[LAK on r²SCAN geometries] amorphous 1:1:2 indium-gallium-zinc oxide, O atom (bonded to 1 In, 1 Ga and 1 Zn; 3.30 Å from the defect) at interstitial H (charge +1; as a hydroxyl; nearest metals Zn at 2.3 Å, In at 2.5 Å, Zn at 2.6 Å, In at 2.7 Å and Zn at 3.2 Å) (remark: such values missed their lab check; a learned potential made the glass): C_Q(¹⁷O) = 4.06 MHz
[PBE0-D3(BJ)//ωB97X-D3(BJ)] the product complex of the gas-phase ligand exchange MoO2F2 + Al(CH3)3 → MoO2(CH3)F + Al(CH3)2F, singlet (remark: not checked against measurements): relative enthalpy ΔH at 298 K (isolated reactants taken as zero) = -182.6 kJ mol⁻¹